Computed values

According to RPBE, Pt/Rh(111) at −2% strain, 150 °C, 10000 Pa (remark: counted from water less hydrogen) has an energy of adsorbed O of 2.13 eV. According to RPBE, Os(0001) with a lattice strain of +1% (400 °C, 10000 Pa) (remark: counted from water less hydrogen) has an energy of adsorbed O of -0.11 eV. At the VASP (RPBE) level, Os<sub>3</sub>Au on Os(0001) at a strain of −1.5%, a temperature of 70 °C and a pressure of 10000 Pa (remark: counted from water less hydrogen) shows an energy of adsorbed O of -0.06 eV.